Computed values

| crystal | space group | theory | remark | maximum zone-center phonon frequency (no LO-TO splitting) [cm^-1] |
|---|---|---|---|---|
| tetragonal Al3PAs2 | I-4m2 | GFN1-xTB (tight binding) | without LO-TO splitting | 401 |